Simulation summary

## Cl dopant at the O site of amorphous In-Ga-O with cation ratio In:Ga = 1:2, charge -1, as a chloride ion, with two electrons trapped near it, with Cl bonded to Ga at 2.27 Å
r2SCAN meta-GGA results
remark: a learned potential made the glass; in a larger cell the conduction band may take its electrons
ω_max of the defect (harmonic, host fixed): 292 1/cm
AIM charge q(Cl) of that atom: -0.64 e